{"compound": "LaCuW2O8", "space_group": "P-1", "system": "(100) surface, ending in O over O and LaO", "method": "r2SCAN", "direction-averaged surface stress (tensile positive) [N/m]": 0.7}
{"compound": "Zr6GaC4", "space_group": "Cmcm", "system": "(021) surface, ending in half a plane of Zr over ZrGa", "method": "r2SCAN", "direction-averaged surface stress (tensile positive) [N/m]": 1.6}
{"compound": "HgIn4As4Se", "space_group": "R3m", "system": "(11-20) surface, ending in HgIn4As4Se over HgIn4As4Se", "method": "r2SCAN+rVV10", "direction-averaged surface stress (tensile positive) [N/m]": 0.5}
{"compound": "hexagonal Ce5AgSn3 (10-10)", "space_group": "P6_3/mcm", "system": "terminated by Sn over Ce", "method": "r2SCAN", "direction-averaged surface stress (tensile positive) [N/m]": 0.6}
{"compound": "Ag3SbTe4", "space_group": "C2/m", "system": "(021) surface, ending in Te over Ag3SbTe2", "method": "r2SCAN+rVV10", "direction-averaged surface stress (tensile positive) [N/m]": 0.5}
{"compound": "cubic Sr3Ru4Ga4 (100)", "space_group": "I-43m", "system": "terminated by 2 Ga over 2 Ru", "method": "r2SCAN", "direction-averaged surface stress (tensile positive) [N/m]": -0.6}
{"compound": "orthorhombic YMnSe3 (001)", "space_group": "Pnma", "system": "terminated by Se over Y", "method": "r2SCAN", "direction-averaged surface stress (tensile positive) [N/m]": 0.6}
{"compound": "triclinic Sr2La2MgRuO8 (010)", "space_group": "P-1", "system": "terminated by half a plane of O over SrLa, O, O, MgRuO2, O, O, SrLa, 2 O, SrLa, O, O, MgRuO2, O, O, SrLa, 2 O and SrLa", "method": "r2SCAN", "direction-averaged surface stress (tensile positive) [N/m]": -0.1}
{"compound": "orthorhombic Ag2S (010)", "space_group": "Cmcm", "system": "terminated by S over Ag", "method": "r2SCAN", "direction-averaged surface stress (tensile positive) [N/m]": 0.5}
{"compound": "Ca2Ir5B4", "space_group": "Fmmm", "system": "(001) surface, ending in half a plane of Ir over Ca", "method": "r2SCAN", "direction-averaged surface stress (tensile positive) [N/m]": 1.0}
{"compound": "Rb7Au5O2", "space_group": "Immm", "system": "(101) surface, ending in half a plane of Rb over Au", "method": "r2SCAN", "direction-averaged surface stress (tensile positive) [N/m]": -0.3}
{"compound": "rhombohedral ScSnO2 (0001)", "space_group": "R-3m", "system": "terminated by half a plane of Sn over O", "method": "r2SCAN", "direction-averaged surface stress (tensile positive) [N/m]": 0.3}
{"compound": "YbMo6S8", "space_group": "R-3", "system": "(11-20) surface, ending in half a plane of S over half a plane of S and Mo", "method": "r2SCAN", "direction-averaged surface stress (tensile positive) [N/m]": 1.0}
{"compound": "cubic La2Rh6B (111)", "space_group": "Fm-3m", "system": "terminated by LaRh3 over B", "method": "r2SCAN", "direction-averaged surface stress (tensile positive) [N/m]": 2.5}
{"compound": "trigonal Mg2Pd3Cu (11-20)", "space_group": "P-3m1", "system": "terminated by Mg2Pd3Cu over Mg2Pd3Cu", "method": "r2SCAN", "direction-averaged surface stress (tensile positive) [N/m]": 1.6}
{"compound": "rhombohedral NaSnS2 (10-14)", "space_group": "R-3m", "system": "terminated by NaSnS2 over NaSnS2", "method": "r2SCAN", "direction-averaged surface stress (tensile positive) [N/m]": 0.2}
{"compound": "orthorhombic Sc4AsTe3 (201)", "space_group": "Cmmm", "system": "terminated by Sc over Sc2AsTe3", "method": "r2SCAN", "direction-averaged surface stress (tensile positive) [N/m]": 2.0}
{"compound": "hexagonal SrPtAs (0001)", "space_group": "P6_3/mmc", "system": "terminated by half a plane of Sr over PtAs", "method": "r2SCAN", "direction-averaged surface stress (tensile positive) [N/m]": -0.3}
{"compound": "tetragonal Ba2SrBN3 (110)", "space_group": "P4/mmm", "system": "terminated by Ba2SrBN3 over Ba2SrBN3", "method": "r2SCAN", "direction-averaged surface stress (tensile positive) [N/m]": 1.3}
{"compound": "hexagonal WB4 (10-10)", "space_group": "P6_3/mmc", "system": "terminated by WB4 over WB4", "method": "r2SCAN", "direction-averaged surface stress (tensile positive) [N/m]": 1.5}
{"compound": "perovskite LaNiO3 (10-11)", "space_group": "R-3c", "system": "terminated by half a plane of LaO over O", "method": "r2SCAN", "direction-averaged surface stress (tensile positive) [N/m]": 0.3}
{"compound": "rhombohedral Rb2PbCr2O8 (0001)", "space_group": "R-3m", "system": "terminated by Rb over 3 O", "method": "r2SCAN", "direction-averaged surface stress (tensile positive) [N/m]": 0.3}
{"compound": "tetragonal YNb2Al4 (101)", "space_group": "I4/mmm", "system": "terminated by 2 Al over Nb", "method": "r2SCAN", "direction-averaged surface stress (tensile positive) [N/m]": 0.5}
{"compound": "Ge3SbSe6", "space_group": "P21/m", "system": "(10-2) surface, ending in Se over SbSe2", "method": "r2SCAN+rVV10", "direction-averaged surface stress (tensile positive) [N/m]": 0.0}